DFT results

| Formula | Case | Method | Remark | Harmonic ΔG_ads at 200 °C, 10 Pa [eV] | Harmonic ΔG_ads at 300 °C, 10 Pa [eV] | Harmonic ΔG_ads at 400 °C, 10 Pa [eV] |
|---|---|---|---|---|---|---|
| Ni(CO)4 on Ni-terminated δ-Ni2Si(100), indexed with b < a < c | - | RPBE//rev-vdW-DF2 | the same calculation in rev-vdW-DF2 missed its lab check on binding energies; some starts fell apart, so it may be short-lived | 0.31 | 0.57 | 0.82 |
| SiHCl3 adsorbed on Ru(0001) | - | rev-vdW-DF2 | this method missed its lab check on binding energies; some starts fell apart, so it may be short-lived | 0.65 | 0.89 | 1.13 |
| Al(Me-amd)(CH3)2 adsorbed on Al-terminated RuAl(100) | Me-amd: N,N'-dimethylacetamidinate | r²SCAN+rVV10//rev-vdW-DF2 | the same calculation in rev-vdW-DF2 missed its lab check on binding energies | -0.09 | 0.29 | 0.66 |
| CH3CH2CH2CH3 adsorbed on the Ir(111) surface | - | optB88-vdW//rev-vdW-DF2 | the same calculation in rev-vdW-DF2 missed its lab check on binding energies | 0.50 | 0.74 | 0.97 |
| SiCl3CH3 adsorbed on the (111) facet of NiSi2 with Si as the terminating layer | - | optB88-vdW//rev-vdW-DF2 | the same calculation in rev-vdW-DF2 missed its lab check on binding energies | 0.68 | 0.92 | 1.16 |
| SiO adsorbed on the Mo(321) surface | - | optB88-vdW//rev-vdW-DF2 | the same calculation in rev-vdW-DF2 missed its lab check on binding energies | -3.08 | -2.82 | -2.57 |
| adsorbed CH3NCH2 on Si–Ti-terminated C54-TiSi2(131) (lattice constants ordered a < b < c) | - | RPBE//rev-vdW-DF2 | the same calculation in rev-vdW-DF2 missed its lab check on binding energies | 0.17 | 0.45 | 0.73 |
| CO/β-Mo2N(001) (mixed Mo/N termination) | - | optB88-vdW//rev-vdW-DF2 | the same calculation in rev-vdW-DF2 missed its lab check on binding energies | -0.75 | -0.51 | -0.27 |
| SiO adsorbed on Si-terminated hexagonal MoSi2(10-11) | - | r²SCAN+rVV10//rev-vdW-DF2 | the same calculation in rev-vdW-DF2 missed its lab check on binding energies | -1.82 | -1.57 | -1.33 |
| cyclo-C(CH2)CHCHCHCH adsorption structure on Rh(211) | - | optB88-vdW//rev-vdW-DF2 | the same calculation in rev-vdW-DF2 missed its lab check on binding energies | -2.19 | -1.91 | -1.62 |
| HBr adsorbed on the (110) facet of Mo3Si with Si as the terminating layer | - | rev-vdW-DF2 | this method missed its lab check on binding energies; some starts fell apart, so it may be short-lived | 0.68 | 0.89 | 1.10 |
| I2 adsorbed on Si-terminated TaSi2(10-12) | - | RPBE//rev-vdW-DF2 | the same calculation in rev-vdW-DF2 missed its lab check on binding energies | 0.85 | 1.08 | 1.31 |
| NO adsorbed on Si-terminated PtSi(011) (axes b < a < c) | - | r²SCAN+rVV10//rev-vdW-DF2 | the same calculation in rev-vdW-DF2 missed its lab check on binding energies | -0.26 | 0.00 | 0.25 |
| NO on Al/Rh-terminated RhAl(110) | - | r²SCAN+rVV10//rev-vdW-DF2 | the same calculation in rev-vdW-DF2 missed its lab check on binding energies | -0.45 | -0.21 | 0.02 |
| CH2CCH2 adsorbate on IrSi(011) with Si termination, indexed with axes b < a < c | - | RPBE//rev-vdW-DF2 | the same calculation in rev-vdW-DF2 missed its lab check on binding energies | 0.49 | 0.77 | 1.05 |
| CH4 on Al/Ni-terminated NiAl(110) | - | rev-vdW-DF2 | this method missed its lab check on binding energies | 0.69 | 0.85 | 1.00 |
| AlH(N(CH3)2)2 adsorbed on Al-terminated Al3Ta(110) | - | RPBE//rev-vdW-DF2 | the same calculation in rev-vdW-DF2 missed its lab check on binding energies | -0.14 | 0.18 | 0.49 |
| CH3NCH2 on Co/Si-terminated CoSi(100) | - | RPBE//rev-vdW-DF2 | the same calculation in rev-vdW-DF2 missed its lab check on binding energies | 0.50 | 0.78 | 1.05 |
| AlH2Cl adsorbed on Cu(111) | - | r²SCAN+rVV10//rev-vdW-DF2 | the same calculation in rev-vdW-DF2 missed its lab check on binding energies | -0.86 | -0.62 | -0.37 |
| Al(CH3CH(CH2)CH3)2(CH3) adsorbed on Al-terminated Al3Ti(110) | - | r²SCAN+rVV10//rev-vdW-DF2 | the same calculation in rev-vdW-DF2 missed its lab check on binding energies; some starts fell apart, so it may be short-lived | 0.41 | 0.72 | 1.02 |
| SiH3OH adsorbed on Si-terminated tetragonal WSi2(112) | - | rev-vdW-DF2 | this method missed its lab check on binding energies | 0.62 | 0.86 | 1.09 |
| adsorbed cyclo[CH(SiH3)CHCHCHCH] on the Ru/Si-terminated CsCl-type RuSi(110) surface | - | rev-vdW-DF2 | this method missed its lab check on binding energies | -1.00 | -0.68 | -0.37 |
| Al(CH3)3 adsorbed on the W(110) surface | - | rev-vdW-DF2 | this method missed its lab check on binding energies; some starts fell apart, so it may be short-lived | -0.44 | -0.13 | 0.17 |
| CH3NC(CH3)NCH2 on Ni/Si-terminated NiSi(111) | - | rev-vdW-DF2 | this method missed its lab check on binding energies | -1.67 | -1.35 | -1.03 |